{"compound": "RuMn2Cr", "space_group": "Fm-3m", "system": "constrained to the CrMn2Ni lattice", "method": "OFR2", "remark": "doubtful", "DOS within ~0.2 eV of E_F [states/eV per atom]": 0.626, "mean carrier speed at the Fermi energy [10⁵ m/s]": 2.453, "spin polarisation in the vicinity of the Fermi level [%]": 72.94, "maximum local spin moment [Bohr magnetons]": 2.861}